monoclinic HfO2 [P21/c], Sc(Hf)-Ta(Hf) complex, charge -1, spin 1/2, about C1 symmetry, nucleus: Ta with 7 O at 2.01 to 2.24 Å, part of the defect and with the most spin; HSE (remark: transition-metal guests' couplings missed their lab check; the orbital term is left out, and may be large; the isotropic part lacks core polarization; in a test radical the isotropic part was over 25% off the all-electron value); anisotropic hf constant b(¹⁸¹Ta) (defined by A∥ = a + 2b) -70.6 MHz